We ran r2SCAN meta-GGA on SnSi3Ge4 (P3m1, no. 156) and found that its near-Fermi-level density of states (DOS, window half-width ≈ 0.2 eV) is 0.071 states/eV per atom.